Relaxed structures from a DFT study of these cases:
- a Ga dangling bond (backed by three N) with Zn in place of the Ga near the interface of Al2SiO5 on GaN(0001)
- a Ga dangling bond (backed by three N) near the interface of Al2SiO5 on GaN(0001)

They can include metastable forms and reference structures, such as a clean host or a free molecule. Learned potentials proposed many of the starting structures, and made any amorphous part.

A periodic cell (Al30Ga74H3N75O76Si15Zn), relaxed in r2SCAN:
274
Lattice="11.4785 0 0 -0.4415 11.47 0 0.5053 -0.5656 23.5528" pbc="T T T"
N 3.586 0.925 0.029
N 0.994 10.138 0.038
N 0.465 1.665 0.06
N 2.693 3.967 0.086
N 8.073 5.557 0.079
N 10.28 7.85 0.063
N 7.237 8.606 0.052
N 9.38 10.873 0.078
Ga 8.458 0.728 0.498
Ga 5.384 1.494 0.495
Ga 7.57 3.736 0.548
Ga 3.637 7.536 0.54
Ga 10.683 3.007 0.648
Ga 4.505 4.518 0.583
Ga 1.417 5.3 0.635
Ga 9.873 6.01 0.617
Ga 6.693 6.827 0.632
Ga 5.847 9.836 0.566
Ga 2.817 10.556 0.592
Ga 2.242 2.195 0.689
Ga 0.584 8.334 0.658
Ga 8.936 9.084 0.729
Ga -0.332 11.381 0.72
N 8.47 0.692 2.481
N 5.395 1.449 2.476
N 7.596 3.748 2.515
N 3.613 7.566 2.536
N 5.846 9.884 2.531
N 2.29 2.197 2.613
N 10.688 2.987 2.593
N 4.508 4.504 2.553
N 1.424 5.301 2.586
N 9.823 6.047 2.574
N 6.721 6.816 2.588
N 0.558 8.337 2.592
N 8.945 9.104 2.644
N 2.755 10.621 2.554
N -0.348 11.382 2.638
Ga 6.713 0.192 3.17
Ga 3.643 0.929 3.195
Ga 0.526 1.707 3.249
Ga 8.908 2.474 3.174
Ga 5.831 3.234 3.161
Ga 2.748 4.003 3.196
Ga 11.139 4.775 3.22
Ga 8.045 5.532 3.189
Ga 4.944 6.294 3.176
Ga 1.881 7.069 3.239
Ga 10.271 7.823 3.242
Ga 7.156 8.599 3.214
Ga 4.078 9.345 3.18
Ga 1.002 10.118 3.241
Ga 9.348 10.901 3.232
N 6.716 0.19 5.131
N 8.921 2.475 5.129
N 5.831 3.239 5.12
N 8.048 5.537 5.149
N 4.945 6.299 5.135
N 4.07 9.359 5.144
N 3.628 0.938 5.153
N 0.535 1.705 5.194
N 2.74 3.998 5.154
N 11.138 4.772 5.167
N 1.863 7.073 5.187
N 10.263 7.84 5.191
N 7.158 8.604 5.168
N 0.986 10.125 5.189
N 9.361 10.896 5.18
Ga 11.573 -0.08 5.829
Ga 8.478 0.702 5.79
Ga 5.389 1.464 5.776
Ga 2.309 2.217 5.809
Ga 10.684 2.988 5.788
Ga 7.594 3.747 5.767
Ga 4.508 4.518 5.771
Ga 1.429 5.28 5.8
Ga 9.816 6.051 5.795
Ga 6.706 6.81 5.776
Ga 3.641 7.576 5.8
Ga 0.548 8.349 5.844
Ga 8.922 9.107 5.822
Ga 5.827 9.875 5.793
Ga 2.753 10.626 5.821
N 8.487 0.708 7.736
N 5.376 1.474 7.723
N 10.693 2.991 7.737
N 7.594 3.75 7.72
N 4.499 4.521 7.723
N 1.432 5.284 7.747
N 9.829 6.06 7.744
N 6.699 6.811 7.727
N 3.641 7.574 7.744
N 5.818 9.88 7.747
N 11.57 -0.081 7.79
N 2.304 2.215 7.777
N 0.555 8.364 7.804
N 8.923 9.106 7.788
N 2.742 10.625 7.785
Ga 6.71 0.209 8.342
Ga 8.046 5.547 8.317
Ga 3.636 0.933 8.409
Ga 0.522 1.712 8.392
Ga 8.93 2.493 8.372
Ga 5.816 3.258 8.362
Ga 2.75 4.014 8.392
Ga 11.148 4.771 8.367
Ga 4.939 6.289 8.404
Ga 1.889 7.066 8.397
Ga 10.269 7.837 8.425
Ga 7.132 8.591 8.391
Ga 4.061 9.337 8.432
Ga 9.349 10.906 8.423
Ga 0.985 10.149 8.476
N 8.068 5.562 10.242
N 6.704 0.24 10.262
N 8.94 2.525 10.33
N 5.806 3.273 10.311
N 11.164 4.762 10.317
N 1.906 7.057 10.327
N 7.072 8.57 10.341
N 3.633 0.926 10.38
N 0.511 1.715 10.354
N 2.739 4.013 10.361
N 4.93 6.257 10.359
N 10.32 7.811 10.405
N 4.047 9.31 10.383
N 9.323 10.962 10.387
N 0.97 10.179 10.488
Zn 8.891 9.097 10.784
Ga 8.432 0.748 10.941
Ga 5.398 1.473 10.937
Ga 2.287 2.218 10.888
Ga 7.587 3.81 10.851
Ga 9.823 6.039 10.876
Ga 6.704 6.782 10.895
Ga 5.819 9.904 10.906
Ga 11.491 -0.042 11.036
Ga 10.696 3.013 10.975
Ga 4.492 4.513 11.046
Ga 1.431 5.307 10.956
Ga 0.602 8.328 10.963
Ga 3.646 7.528 11.119
Ga 2.8 10.604 11.108
O 5.902 10.417 12.613
O 7.57 3.82 12.702
O 9.788 5.663 12.721
O 6.843 6.388 12.677
O 8.339 1.076 12.818
O 5.447 1.819 12.801
O 2.228 2.092 12.753
O 1.075 8.184 12.76
O 11.097 0.369 12.894
O 11.098 3.154 12.887
O 4.153 4.16 12.915
O 1.187 5.46 12.859
O 3.604 7.052 12.898
O 3.248 10.453 12.881
Al 7.109 2.249 13.404
Al 0.609 1.774 13.518
Al 11.15 4.828 13.487
Al 8.183 5.405 13.508
Al 3.859 2.243 13.6
Al 9.505 0.146 13.827
Al 2.156 6.675 13.772
O 8.155 9.997 13.8
Si 6.455 10.067 14.042
Si 0.557 8.814 14.159
Al 6.346 7.03 14.27
O 10.467 8.856 14.266
Si 4.27 4.77 14.445
Si 2.85 10.803 14.381
O 1.312 10.201 14.474
O 8.128 7.035 14.604
O 5.939 8.643 14.573
O 3.447 0.903 14.659
Al 8.843 8.623 14.796
O 8.719 4.48 14.903
O 5.558 5.594 14.853
O 7.129 2.391 15.075
O 4.093 3.252 15.133
O 2.941 5.514 15.099
O 1.121 7.531 15.074
O 6.58 -0.316 15.166
O 0.765 1.716 15.194
O 11.187 5.226 15.264
O 9.693 0.695 15.421
O 3.574 10.282 15.824
Si 9.758 4.738 16.03
O 8.638 9.323 16.322
Al 0.095 6.74 16.435
Al 5.652 -0.397 16.625
Al 1.101 0.855 16.59
Si 6.7 2.433 16.57
Al 3.68 2.382 16.732
O 5.339 1.5 16.817
O 10.094 3.344 16.845
O 0.79 10.607 16.891
Al 9.501 1.324 16.968
O 1.744 3.517 16.972
Al 2.765 5.03 16.961
O 9.708 6.098 16.963
O 6.612 3.882 17.221
O 2.726 0.99 17.312
O 11.154 8.183 17.334
O 1.461 6.186 17.422
Al 2.681 10.639 17.387
O 7.799 1.603 17.522
Al 11.693 3.242 17.708
O 4.008 3.873 17.737
O 3.893 6.603 17.689
O 6.713 6.774 17.722
O 6.554 10.114 17.736
Si 8.171 9.705 17.77
O 11.313 1.387 17.879
Si 0.401 9.429 17.954
O 9.388 -0.285 18.197
Al 8.432 6.717 18.216
O 2.033 9.049 18.178
O 4.241 10.794 18.194
Al 2.42 7.321 18.447
Si 5.323 6.89 18.515
Al 5.559 4.073 18.591
O 8.49 8.44 18.734
Al 10.756 0.14 19.245
O 11.297 4.112 19.157
Al 5.469 10.054 19.203
O 11.242 10.179 19.201
O 8.808 5.308 19.278
O 4.98 8.3 19.265
Al 7.54 1.719 19.38
O 9.153 2.545 19.472
O 5.383 5.578 19.545
O 6.193 2.801 19.632
Si 9.748 4.092 19.673
O 7.112 0.061 19.945
O 2.066 6.962 20.051
O 10.678 0.893 20.897
O 5.356 10.021 21.071
O 1.741 -0.371 21.296
O 7.65 1.95 21.346
O 1.408 2.568 21.309
O 10.117 3.816 21.3
O 2.325 4.726 21.308
O 9.386 7.303 21.293
O 6.359 7.489 21.343
O 8.043 9.841 21.334
O 4.603 2.604 21.413
O 2.929 9.046 21.359
Al 9.427 2.138 21.529
Si 6.234 2.922 21.515
O 6.694 4.465 21.494
Al 5.671 5.868 21.504
O 0.276 6.023 21.468
Si 2.422 6.354 21.495
O 4.055 6.679 21.498
Al 4.609 8.438 21.528
O 0.232 8.647 21.451
Si 6.762 10.797 21.471
Al 0.456 4.234 21.579
Al 7.93 8.13 21.712
Al 0.825 0.989 21.757
Al 3.045 3.203 21.793
Si 1.519 9.592 21.814
Si 10.871 7.316 21.858
H 4.04 0.361 22.561
H 8.543 5.006 22.611
H 9.891 10.228 22.612
N 7.18 -0.345 23.248
N 9.464 1.934 23.427
N 6.311 2.691 23.419
N 2.314 6.526 23.369
N 11.691 4.174 23.519
N 5.474 5.717 23.529
N 4.63 8.739 23.493

A periodic cell (Al30Ga74H3N75O76Si15Zn, charge +1, net moment 1 μB), relaxed in r2SCAN:
274
Lattice="11.4785 0 0 -0.4415 11.47 0 0.5053 -0.5656 23.5528" pbc="T T T"
N 3.585 0.922 0.031
N 0.993 10.136 0.042
N 0.463 1.664 0.062
N 2.691 3.964 0.086
N 8.071 5.555 0.083
N 10.28 7.847 0.066
N 7.236 8.604 0.054
N 9.38 10.871 0.082
Ga 8.457 0.726 0.496
Ga 5.383 1.491 0.494
Ga 7.567 3.734 0.545
Ga 3.634 7.534 0.533
Ga 10.681 3.007 0.642
Ga 4.501 4.515 0.58
Ga 1.413 5.298 0.629
Ga 9.874 6.007 0.612
Ga 6.692 6.827 0.628
Ga 5.847 9.836 0.562
Ga 2.816 10.552 0.588
Ga 2.239 2.192 0.686
Ga 0.583 8.332 0.656
Ga 8.937 9.082 0.727
Ga -0.333 11.379 0.718
N 8.47 0.69 2.485
N 5.394 1.446 2.48
N 7.595 3.745 2.518
N 3.613 7.563 2.536
N 5.846 9.882 2.533
N 2.29 2.194 2.614
N 10.687 2.985 2.594
N 4.505 4.501 2.555
N 1.423 5.298 2.586
N 9.823 6.045 2.575
N 6.72 6.813 2.589
N 0.558 8.334 2.594
N 8.945 9.102 2.646
N 2.755 10.618 2.556
N -0.348 11.379 2.64
Ga 6.713 0.189 3.169
Ga 3.642 0.925 3.193
Ga 0.525 1.704 3.247
Ga 8.908 2.471 3.171
Ga 5.831 3.23 3.159
Ga 2.747 3.998 3.194
Ga 11.139 4.771 3.217
Ga 8.045 5.529 3.186
Ga 4.944 6.29 3.173
Ga 1.881 7.064 3.237
Ga 10.272 7.819 3.24
Ga 7.156 8.596 3.211
Ga 4.079 9.341 3.177
Ga 1.003 10.115 3.239
Ga 9.348 10.899 3.23
N 6.715 0.189 5.133
N 8.919 2.474 5.13
N 5.829 3.238 5.121
N 8.046 5.535 5.149
N 4.943 6.297 5.135
N 4.069 9.357 5.144
N 3.626 0.936 5.155
N 0.533 1.704 5.194
N 2.737 3.996 5.155
N 11.136 4.771 5.167
N 1.861 7.071 5.187
N 10.261 7.839 5.191
N 7.156 8.602 5.168
N 0.985 10.123 5.19
N 9.36 10.895 5.181
Ga 11.572 -0.08 5.829
Ga 8.476 0.702 5.791
Ga 5.385 1.463 5.777
Ga 2.306 2.216 5.811
Ga 10.681 2.987 5.788
Ga 7.591 3.747 5.767
Ga 4.504 4.517 5.772
Ga 1.426 5.279 5.8
Ga 9.813 6.051 5.794
Ga 6.702 6.81 5.776
Ga 3.637 7.576 5.799
Ga 0.546 8.349 5.844
Ga 8.92 9.107 5.821
Ga 5.824 9.874 5.793
Ga 2.751 10.625 5.821
N 8.488 0.707 7.737
N 5.375 1.471 7.725
N 10.692 2.989 7.738
N 7.592 3.747 7.72
N 4.496 4.518 7.724
N 1.43 5.281 7.747
N 9.827 6.058 7.744
N 6.696 6.808 7.728
N 3.639 7.57 7.744
N 5.817 9.878 7.748
N 11.57 -0.082 7.79
N 2.304 2.212 7.778
N 0.553 8.362 7.804
N 8.922 9.105 7.789
N 2.742 10.622 7.786
Ga 6.712 0.207 8.344
Ga 8.046 5.543 8.32
Ga 3.636 0.93 8.415
Ga 0.523 1.71 8.396
Ga 8.931 2.491 8.376
Ga 5.816 3.255 8.367
Ga 2.749 4.01 8.398
Ga 11.148 4.767 8.371
Ga 4.937 6.283 8.408
Ga 1.887 7.061 8.4
Ga 10.268 7.833 8.426
Ga 7.132 8.586 8.393
Ga 4.061 9.333 8.435
Ga 9.351 10.905 8.426
Ga 0.985 10.147 8.48
N 8.064 5.561 10.243
N 6.706 0.239 10.262
N 8.94 2.524 10.332
N 5.804 3.273 10.313
N 11.16 4.763 10.317
N 1.899 7.055 10.327
N 7.073 8.565 10.343
N 3.633 0.922 10.383
N 0.509 1.716 10.354
N 2.735 4.013 10.364
N 4.924 6.254 10.361
N 10.313 7.813 10.404
N 4.049 9.305 10.384
N 9.325 10.96 10.388
N 0.97 10.179 10.488
Zn 8.884 9.104 10.793
Ga 5.396 1.472 10.946
Ga 2.284 2.218 10.896
Ga 7.583 3.809 10.861
Ga 9.818 6.039 10.886
Ga 6.697 6.779 10.906
Ga 5.816 9.907 10.914
Ga 11.492 -0.037 11.046
Ga 8.431 0.748 10.951
Ga 10.694 3.014 10.986
Ga 1.426 5.306 10.969
Ga 0.596 8.332 10.971
Ga 4.486 4.512 11.062
Ga 3.637 7.528 11.129
Ga 2.798 10.604 11.12
O 5.908 10.425 12.614
O 7.57 3.817 12.707
O 9.785 5.662 12.723
O 6.84 6.383 12.682
O 8.342 1.074 12.82
O 5.448 1.817 12.803
O 2.228 2.089 12.755
O 1.072 8.184 12.756
O 11.098 0.369 12.896
O 11.098 3.153 12.888
O 4.152 4.156 12.922
O 1.181 5.456 12.864
O 3.598 7.043 12.898
O 3.254 10.432 12.884
Al 7.111 2.246 13.412
Al 0.61 1.774 13.528
Al 11.144 4.825 13.502
Al 8.184 5.403 13.521
Al 3.858 2.235 13.608
Al 9.506 0.142 13.835
Al 2.158 6.66 13.787
O 8.157 9.992 13.797
Si 6.457 10.065 14.046
Si 0.557 8.809 14.16
Al 6.344 7.026 14.28
O 10.466 8.849 14.259
Si 2.853 10.79 14.386
Si 4.273 4.76 14.456
O 1.314 10.194 14.475
O 8.126 7.029 14.608
O 5.933 8.641 14.563
O 3.449 0.89 14.652
Al 8.845 8.618 14.799
O 8.739 4.471 14.902
O 5.562 5.586 14.857
O 7.134 2.392 15.08
O 4.095 3.242 15.138
O 2.943 5.506 15.106
O 1.122 7.525 15.071
O 6.583 -0.318 15.168
O 0.771 1.723 15.201
O 11.192 5.227 15.273
O 9.697 0.699 15.423
O 3.578 10.276 15.827
Si 9.764 4.738 16.042
O 8.632 9.323 16.32
Al 0.095 6.743 16.439
Al 1.11 0.873 16.603
Si 6.711 2.433 16.577
Al 5.216 11.069 16.63
Al 3.7 2.381 16.747
O 5.351 1.499 16.823
O 10.098 3.353 16.87
O 0.795 10.621 16.895
Al 9.51 1.319 16.976
O 1.736 3.522 16.997
Al 2.76 5.028 16.976
O 9.707 6.102 16.967
O 6.621 3.883 17.225
O 2.738 0.996 17.316
O 11.153 8.196 17.319
O 1.458 6.191 17.428
Al 2.683 10.642 17.389
O 7.809 1.604 17.528
Al 11.691 3.248 17.74
O 4.015 3.876 17.739
O 3.893 6.605 17.695
O 6.709 6.778 17.726
O 6.553 10.111 17.738
Si 8.171 9.705 17.771
O 11.315 1.391 17.892
Si 0.402 9.436 17.949
O 9.392 -0.287 18.197
Al 8.43 6.719 18.218
O 2.033 9.053 18.177
O 4.243 10.794 18.197
Al 2.42 7.328 18.449
Si 5.321 6.893 18.521
Al 5.567 4.076 18.593
O 8.491 8.441 18.737
O 11.298 4.112 19.198
Al 5.47 10.057 19.207
O 11.246 10.176 19.204
Al 10.757 0.135 19.25
O 8.802 5.31 19.282
O 4.978 8.3 19.282
Al 7.539 1.715 19.381
O 9.148 2.547 19.492
O 6.194 2.801 19.636
O 5.386 5.579 19.55
Si 9.737 4.096 19.69
O 7.115 0.056 19.942
O 2.068 6.967 20.053
O 10.675 0.89 20.902
O 5.357 10.024 21.077
O 1.743 -0.371 21.302
O 1.405 2.565 21.308
O 10.1 3.823 21.318
O 2.325 4.723 21.305
O 9.386 7.299 21.297
O 6.36 7.486 21.348
O 8.044 9.843 21.342
O 7.641 1.937 21.356
O 4.601 2.598 21.418
O 2.931 9.044 21.366
Al 9.421 2.136 21.527
Si 6.231 2.917 21.511
O 6.693 4.46 21.502
Al 5.671 5.864 21.496
O 0.284 6.026 21.473
Si 2.419 6.351 21.493
O 4.053 6.674 21.505
Al 4.612 8.433 21.515
O 0.23 8.649 21.456
Si 6.763 10.799 21.471
Al 0.451 4.231 21.559
Al 7.93 8.13 21.709
Al 0.822 0.987 21.756
Al 3.042 3.199 21.788
Si 1.52 9.592 21.814
Si 10.872 7.316 21.857
H 4.04 0.358 22.563
H 8.543 5.002 22.615
H 9.89 10.226 22.615
N 7.18 -0.348 23.254
N 9.461 1.932 23.431
N 6.308 2.689 23.425
N 2.314 6.521 23.373
N 11.69 4.172 23.514
N 5.474 5.713 23.532
N 4.631 8.736 23.494

A periodic cell (Al30Ga74H3N75O76Si15Zn, charge +2), relaxed in r2SCAN:
274
Lattice="11.4785 0 0 -0.4415 11.47 0 0.5053 -0.5656 23.5528" pbc="T T T"
N 3.585 0.92 0.03
N 7.238 8.603 0.047
N 0.995 10.135 0.042
N 0.462 1.663 0.06
N 2.689 3.96 0.082
N 8.07 5.554 0.08
N 10.282 7.845 0.062
N 9.381 10.871 0.079
Ga 8.459 0.726 0.493
Ga 5.383 1.486 0.492
Ga 7.568 3.732 0.542
Ga 3.627 7.537 0.53
Ga 10.68 3.008 0.636
Ga 4.495 4.506 0.578
Ga 1.411 5.294 0.625
Ga 9.876 6.004 0.606
Ga 6.699 6.83 0.621
Ga 5.85 9.837 0.556
Ga 2.816 10.552 0.587
Ga 2.237 2.188 0.682
Ga 0.584 8.332 0.656
Ga 8.94 9.083 0.721
Ga -0.332 11.379 0.716
N 8.47 0.689 2.483
N 5.394 1.446 2.479
N 7.594 3.745 2.516
N 3.614 7.563 2.536
N 5.847 9.881 2.529
N 2.29 2.193 2.611
N 10.687 2.985 2.59
N 4.504 4.501 2.553
N 1.423 5.297 2.583
N 9.823 6.044 2.571
N 6.72 6.813 2.584
N 0.559 8.333 2.594
N 8.946 9.101 2.641
N 2.756 10.617 2.555
N -0.347 11.378 2.639
Ga 6.715 0.188 3.167
Ga 3.642 0.924 3.192
Ga 0.525 1.703 3.244
Ga 8.91 2.47 3.169
Ga 5.833 3.227 3.157
Ga 2.744 3.996 3.193
Ga 11.139 4.769 3.215
Ga 8.047 5.526 3.182
Ga 4.945 6.289 3.172
Ga 1.88 7.062 3.235
Ga 10.272 7.818 3.237
Ga 7.158 8.596 3.208
Ga 4.081 9.342 3.176
Ga 1.003 10.115 3.238
Ga 9.349 10.898 3.228
N 6.714 0.189 5.132
N 8.917 2.475 5.128
N 5.827 3.238 5.119
N 8.044 5.536 5.145
N 4.942 6.297 5.133
N 4.069 9.357 5.143
N 3.625 0.937 5.154
N 0.532 1.705 5.192
N 2.736 3.997 5.153
N 11.134 4.772 5.164
N 1.861 7.071 5.185
N 10.26 7.84 5.189
N 7.155 8.602 5.165
N 0.984 10.124 5.189
N 9.359 10.895 5.179
Ga 11.57 -0.079 5.828
Ga 8.475 0.703 5.79
Ga 5.383 1.463 5.777
Ga 2.304 2.217 5.811
Ga 10.68 2.988 5.787
Ga 7.589 3.748 5.765
Ga 4.501 4.517 5.772
Ga 1.423 5.279 5.8
Ga 9.811 6.052 5.793
Ga 6.701 6.811 5.775
Ga 3.636 7.576 5.799
Ga 0.544 8.35 5.843
Ga 8.919 9.109 5.82
Ga 5.824 9.875 5.793
Ga 2.75 10.626 5.821
N 8.487 0.707 7.735
N 5.374 1.471 7.723
N 10.691 2.99 7.736
N 7.591 3.747 7.718
N 4.495 4.518 7.723
N 1.429 5.281 7.746
N 9.826 6.058 7.741
N 6.695 6.808 7.726
N 3.638 7.57 7.743
N 5.817 9.877 7.748
N 11.569 -0.082 7.788
N 2.303 2.213 7.777
N 0.552 8.363 7.803
N 8.921 9.106 7.787
N 2.742 10.622 7.785
Ga 6.713 0.207 8.345
Ga 8.045 5.542 8.321
Ga 3.636 0.929 8.417
Ga 0.522 1.711 8.398
Ga 8.932 2.491 8.377
Ga 5.816 3.255 8.369
Ga 2.748 4.01 8.401
Ga 11.147 4.767 8.372
Ga 4.936 6.282 8.41
Ga 1.885 7.06 8.401
Ga 10.267 7.833 8.427
Ga 7.132 8.585 8.393
Ga 4.061 9.332 8.437
Ga 9.352 10.905 8.426
Ga 0.985 10.147 8.482
N 8.062 5.562 10.241
N 6.705 0.241 10.261
N 8.939 2.525 10.331
N 5.802 3.275 10.312
N 11.158 4.765 10.316
N 1.894 7.056 10.326
N 7.073 8.564 10.343
N 3.633 0.923 10.383
N 0.507 1.718 10.353
N 2.733 4.014 10.364
N 4.922 6.254 10.361
N 10.31 7.815 10.403
N 4.049 9.305 10.384
N 9.325 10.96 10.387
N 0.97 10.181 10.486
Zn 8.88 9.108 10.799
Ga 2.282 2.219 10.899
Ga 7.58 3.811 10.865
Ga 9.815 6.041 10.891
Ga 6.693 6.779 10.912
Ga 5.814 9.91 10.919
Ga 8.429 0.75 10.956
Ga 5.393 1.474 10.95
Ga 10.692 3.016 10.992
Ga 1.422 5.308 10.975
Ga 0.593 8.337 10.976
Ga 11.491 -0.034 11.051
Ga 4.482 4.513 11.068
Ga 3.632 7.53 11.134
Ga 2.796 10.607 11.126
O 5.911 10.43 12.615
O 7.57 3.817 12.708
O 9.784 5.662 12.723
O 6.839 6.382 12.683
O 8.344 1.073 12.82
O 5.449 1.818 12.803
O 2.228 2.087 12.755
O 1.072 8.188 12.755
O 11.099 0.37 12.895
O 11.098 3.154 12.887
O 4.151 4.156 12.923
O 1.177 5.457 12.865
O 3.594 7.04 12.897
O 3.257 10.431 12.886
Al 7.113 2.245 13.415
Al 0.609 1.774 13.532
Al 11.14 4.825 13.508
Al 8.184 5.402 13.527
Al 3.858 2.233 13.611
Al 9.507 0.139 13.838
Al 2.157 6.656 13.793
O 8.157 9.989 13.797
Si 6.458 10.064 14.048
Si 0.557 8.81 14.161
Al 6.343 7.026 14.283
O 10.466 8.85 14.258
Si 2.855 10.789 14.39
Si 4.274 4.758 14.459
O 1.315 10.194 14.476
O 8.126 7.026 14.609
O 5.929 8.64 14.558
O 3.451 0.889 14.654
Al 8.847 8.615 14.801
O 8.749 4.466 14.902
O 5.563 5.584 14.858
O 7.141 2.39 15.081
O 4.098 3.24 15.139
O 2.942 5.502 15.107
O 1.123 7.526 15.07
O 6.586 -0.319 15.17
O 0.77 1.728 15.204
O 11.194 5.229 15.277
O 9.7 0.7 15.424
O 3.58 10.276 15.83
Si 9.768 4.739 16.048
O 8.629 9.315 16.324
Al 0.095 6.747 16.439
Al 1.114 0.883 16.609
Si 6.718 2.432 16.577
Al 5.217 11.066 16.631
Al 3.712 2.376 16.747
O 5.359 1.498 16.828
O 10.097 3.361 16.888
O 0.796 10.63 16.898
Al 9.514 1.314 16.979
O 1.726 3.524 17.009
Al 2.752 5.023 16.974
O 9.708 6.105 16.969
O 6.626 3.882 17.224
O 2.743 1 17.318
O 11.154 8.2 17.317
O 1.459 6.193 17.43
Al 2.683 10.646 17.391
O 7.815 1.607 17.533
O 4.015 3.877 17.736
O 3.897 6.612 17.689
O 6.71 6.783 17.72
O 6.553 10.11 17.742
Al 11.687 3.252 17.76
Si 8.172 9.703 17.774
O 11.313 1.394 17.9
Si 0.402 9.441 17.948
O 9.392 -0.289 18.197
Al 8.431 6.724 18.213
O 2.033 9.057 18.176
O 4.243 10.794 18.199
Al 2.423 7.333 18.438
Si 5.322 6.902 18.509
Al 5.566 4.077 18.584
O 8.488 8.441 18.745
O 11.301 4.115 19.227
Al 5.47 10.059 19.208
O 11.247 10.174 19.207
Al 10.758 0.132 19.251
O 8.795 5.314 19.285
O 4.98 8.297 19.294
Al 7.539 1.718 19.38
O 9.146 2.552 19.506
O 5.39 5.583 19.543
O 6.198 2.813 19.643
Si 9.73 4.103 19.699
O 7.116 0.06 19.946
O 2.092 6.971 20.05
O 10.672 0.889 20.904
O 5.361 10.021 21.079
O 1.749 -0.369 21.303
O 1.402 2.562 21.303
O 10.089 3.836 21.329
O 2.331 4.715 21.297
O 9.397 7.287 21.296
O 6.364 7.481 21.348
O 8.049 9.841 21.342
O 7.636 1.939 21.362
O 4.596 2.571 21.419
Al 5.663 5.867 21.445
O 2.933 9.042 21.369
Al 9.419 2.139 21.523
Si 6.221 2.902 21.508
Al 0.452 4.226 21.536
O 6.665 4.456 21.517
O 0.32 6.037 21.475
Si 2.402 6.342 21.495
O 4.05 6.666 21.517
Al 4.611 8.432 21.507
O 0.234 8.652 21.453
Si 6.767 10.798 21.47
Al 7.941 8.127 21.697
Al 0.819 0.984 21.753
Al 3.039 3.189 21.782
Si 1.522 9.595 21.813
Si 10.882 7.318 21.855
H 4.042 0.355 22.562
H 8.551 5 22.612
H 9.892 10.228 22.612
N 7.182 -0.349 23.254
N 9.46 1.933 23.429
N 6.306 2.688 23.427
N 2.314 6.518 23.378
N 11.69 4.171 23.504
N 4.632 8.734 23.493
N 5.473 5.712 23.55
